Calculated properties

According to HSE, La11V4O26 (P-1) has an average electron effective mass of 23.00 m₀.
According to r²SCAN, PbY2NpO8 (Cmmm) has an average electron effective mass of 1.30 m₀.
At the r2SCAN+rVV10 level, Ba5As4 (Cmce) shows an average electron effective mass of 2.10 m₀.
At the r²SCAN level, LiCuGa2S4 (I-4) shows an average electron effective mass of 0.27 m₀.
According to r2SCAN+rVV10, C7H5CuN6S (P21/c) has an average electron effective mass of 6.50 m₀.
At the r2SCAN+U level, AgNiF5 (C2/c) shows an average electron effective mass of 5.10 m₀.
According to r2SCAN+rVV10, Ba8P3NBr4 (R-3m) has an average electron effective mass of 0.55 m₀.
According to r²SCAN, T′-lanthanum copper oxide (I4/mmm) has an average electron effective mass of 0.79 m₀.
At the r2SCAN+rVV10 level, Rb4As3 (Cmcm) shows an average electron effective mass of 1.10 m₀.
According to r²SCAN, Li4CaBi2 (R-3m) has an average electron effective mass of 0.37 m₀.
At the r²SCAN level, RbLiBeF4 (P6_3) shows an average electron effective mass of 0.62 m₀.
According to r²SCAN, Ag3HfF9 (Cc) has an average electron effective mass of 24.00 m₀.
At the r²SCAN level, SrDy2O4 (Pnma) shows an average electron effective mass of 0.78 m₀.
At the r2SCAN+rVV10 level, C20H18N2O6 (P-1) shows an average electron effective mass of 2.60 m₀.
According to r2SCAN+rVV10, C14H8Cl4K2O5 (C2/c) has an average electron effective mass of 4.40 m₀.
According to r²SCAN, copper germanium sulphide (Cmc2_1) has an average electron effective mass of 0.18 m₀.